Calculated properties

crystal  space group  case  functional  remark  result
hexagonal Pt3In2  #194  -  HISS  doubtful  DOS within ~0.4 eV of E_F 0.142 states/eV per atom
trigonal Ta4Nb4CN3  #156  substitutional antimony impurity at the tantalum site (Sb_Ta) (site 2 of 4), sublattice concentration 1/16  GGA-PBEsol  -  DOS within ~0.4 eV of E_F 0.421 states/eV per atom
orthorhombic ordered W0.75Mo0.25Ru3  #25  neutral antisite ruthenium on the tungsten sublattice (Ru_W) (site 1 of 3), 32 atoms/cell  r2SCAN+SOC  -  DOS within ~0.4 eV of E_F 0.892 states/eV per atom
ScTiCu4GaAl  P4/mmm  Sn substituting for Al, 1 in 4  DFT-LDA  -  DOS within ~0.4 eV of E_F 0.328 states/eV per atom
tetragonal Ti8AlC4  #87  -  HSE  -  DOS within ~0.4 eV of E_F 0.415 states/eV per atom
tetragonal TiRh2Al  #139  neutral vacancy on the rhodium sublattice (V_Rh), 32 atoms/cell  GGA-PBEsol  -  DOS within ~0.4 eV of E_F 0.402 states/eV per atom
hexagonal LaNiP  #194  substitutional selenium impurity at the phosphorus site (Se_P), sublattice concentration 1/12  BEEF-vdW  -  DOS within ~0.4 eV of E_F 0.559 states/eV per atom
trigonal Nb2Si3C5  #156  -  r²SCAN  -  DOS within ~0.4 eV of E_F 0.325 states/eV per atom
trigonal Zr3NbAl2C2  #156  neutral antisite niobium on the zirconium sublattice (Nb_Zr) (site 1 of 3), 32 atoms/cell  r2SCAN+SOC  -  DOS within ~0.4 eV of E_F 0.363 states/eV per atom
tetragonal Ti2IrRhCo2Al2  #115  substitutional iron impurity at the cobalt site (Fe_Co) (site 1 of 2), sublattice concentration 1/8  HSE  -  DOS within ~0.4 eV of E_F 0.213 states/eV per atom; near-E_F spin polarization 97.85 %; total spin moment per cell 7 μB; largest atomic spin magnetic moment 1.607 μB
orthorhombic ordered ZrSe0.5S0.5  #74  -  HSE  -  DOS within ~0.4 eV of E_F 0.430 states/eV per atom
cubic MgYScAl  #216  neutral antisite yttrium on the aluminum sublattice (Y_Al), 32 atoms/cell  r²SCAN  -  DOS within ~0.4 eV of E_F 0.746 states/eV per atom
rhombohedral HfTi4C2N3  #160  substitutional sulfur impurity at the carbon site (S_C) (next to 6 Ti), sublattice concentration 1/8  rMS-RPBEl  -  DOS within ~0.4 eV of E_F 0.331 states/eV per atom
hexagonal NbFeB4  #191  substitutional ruthenium impurity at the iron site (Ru_Fe), sublattice concentration 1/4  r²SCAN  -  DOS within ~0.4 eV of E_F 0.336 states/eV per atom
rhombohedral Ag3Cu2  #166  substitutional lead impurity at the silver site (Pb_Ag) (next to 12 Ag), sublattice concentration 1/21  r2SCAN+rVV10+SOC  -  DOS within ~0.4 eV of E_F 0.280 states/eV per atom
LiCo6Ge6  P-31m  Ga substituting for Ge (site 3 of 3), 1 in 18  r²SCAN  -  DOS within ~0.4 eV of E_F 0.744 states/eV per atom